Calculated properties

Calculations on the initial uptake of tricarbonyl(trimethylenemethane)ruthenium with no inhibitor on Si0.5Ge0.5(100), with OH on each dimer's Si and H on its Ge, on alternate sides of the row versus amorphous SiO2 with 4.1 OH per nm² (precursor at 10 Pa) with transition-state theory on optB88-vdW//r2SCAN+rVV10 (no better than guessing on published processes) (remark: r2SCAN+rVV10 missed its lab check on sticking probabilities; first steps on ideal surfaces, not a film's selectivity; one patch of a glass that a learned potential made; the reference surface relaxed to a lower form; the slab has a lower form; this approach missed its lab check on selectivity; uptake on hydroxylated SiGe is rough) yield a log10 uptake-rate selectivity of hydroxylated SiGe over SiO2 at 150 °C of -5.3.